Q: What does r2SCAN+rVV10 give for In₃₁TiTe₁₆S₃₂ (#1)?
A: The magnetic moment is 0.00 Bohr magnetons per atom.

Q: What does r2SCAN give for D022 HfAl₃ (#139)?
A: The magnetic moment is 0.00 Bohr magnetons per atom.

Task: estimate the r2SCAN result for Zr2B (I4/m).
Answer: magnetic moment 0.00 Bohr magnetons per atom

Task: estimate the B3LYP result for Zn₈In₇BP₈S₈ (#160).
Answer: magnetic moment 0.00 Bohr magnetons per atom

Q: What does r2SCAN+U give for Sr₁₆CuCo₇Te₈O₄₈ (#2) (remark: the magnetic order is undecided)?
A: The magnetic moment is 0.03 Bohr magnetons per atom.

Q: What does HSE06 give for beta-Mg2P2O7 (C2/m)?
A: The magnetic moment is 0.00 Bohr magnetons per atom.

Task: estimate the r2SCAN+rVV10 result for Ca₅UN₅ (#12) (remark: the magnetic order is undecided).
Answer: magnetic moment 0.09 Bohr magnetons per atom

Q: What does r2SCAN give for rhombohedral LaGaO3 (R-3c)?
A: The magnetic moment is 0.00 Bohr magnetons per atom.

Task: estimate the r2SCAN+rVV10 result for Li₃Pb (#225).
Answer: magnetic moment 0.00 Bohr magnetons per atom

Q: What does r2SCAN give for Fe₂MoO₄ (#8)?
A: The magnetic moment is 0.00 Bohr magnetons per atom.
As measured, Fe2MoO4 (inverse spinel, Fd-3m) has a saturation moment per atom of 0.0257 μB (0 K).

Task: estimate the r2SCAN result for MnNi₆As (#123).
Answer: magnetic moment 0.85 Bohr magnetons per atom

Q: What does r2SCAN give for SrCa₂₆F₅₄ (#225)?
A: The magnetic moment is 0.00 Bohr magnetons per atom.

Q: What does r2SCAN give for TaPd₈ (#139)?
A: The magnetic moment is 0.00 Bohr magnetons per atom.

Task: estimate the r2SCAN+rVV10 result for Ag2GeTe2S (Cmc21).
Answer: magnetic moment 0.00 Bohr magnetons per atom

Task: estimate the r2SCAN+rVV10 result for AlSe (#194).
Answer: magnetic moment 0.00 Bohr magnetons per atom

Task: estimate the vdW-DF3-opt2 result for InAsS (#62).
Answer: magnetic moment 0.00 Bohr magnetons per atom

Task: estimate the rev-vdW-DF2 result for Nb₅Te₂ (#139).
Answer: magnetic moment 0.00 Bohr magnetons per atom

Task: estimate the r2SCAN result for C49-TiSi₂.
Answer: magnetic moment 0.00 Bohr magnetons per atom

Task: estimate the r2SCAN result for FePt3Sb8 (P2/m).
Answer: magnetic moment 0.00 Bohr magnetons per atom

Q: What does r2SCAN give for LaPt₆B₂ (#166)?
A: The magnetic moment is 0.00 Bohr magnetons per atom.

Q: What does r2SCAN+rVV10 give for BaPd₃Si (#74)?
A: The magnetic moment is 0.00 Bohr magnetons per atom.

Q: What does r2SCAN give for Zr₄Rh₇Ge₆ (#229)?
A: The magnetic moment is 0.00 Bohr magnetons per atom.

Q: What does r2SCAN give for Ca₅Al₂Si₂N₈ (#60)?
A: The magnetic moment is 0.00 Bohr magnetons per atom.

Q: What does r2SCAN give for V6PdGa (Pm-3)?
A: The magnetic moment is 0.00 Bohr magnetons per atom.

Q: What does r2SCAN+rVV10 give for Sc₂GeSe (#141)?
A: The magnetic moment is 0.00 Bohr magnetons per atom.

Q: What does r2SCAN+rVV10 give for NaBC (#194)?
A: The magnetic moment is 0.00 Bohr magnetons per atom.

Q: What does r2SCAN give for Er₂Ru₃Ge₅ (#72) (remark: 4f moments left out)?
A: The magnetic moment is 0.00 Bohr magnetons per atom.

Q: What does r2SCAN give for SrNi2Al9 (P6/mmm)?
A: The magnetic moment is 0.00 Bohr magnetons per atom.

Q: What does r2SCAN+rVV10 give for Zr₂InC MAX phase?
A: The magnetic moment is 0.00 Bohr magnetons per atom.

Q: What does r2SCAN give for Ba4Mg (C2/m)?
A: The magnetic moment is 0.02 Bohr magnetons per atom.

Task: estimate the r2SCAN result for ZrPd₂P₂ (#164).
Answer: magnetic moment 0.00 Bohr magnetons per atom

Q: What does r2SCAN give for Cu₆InO₈ (#225)?
A: The magnetic moment is 0.06 Bohr magnetons per atom.